| Formula | Space group | Functional | Mean nearest-neighbor distance dNN(S) [Å] | Mean nearest-neighbor distance dNN(Se) [Å] |
|---|---|---|---|---|
| As4O2SeS3 | Cm | HSE06+D3 | 2.266 | 2.364 |
| Cu2HfSSe2 | P21/m | DFT (r2SCAN) | 2.236 | 2.416 |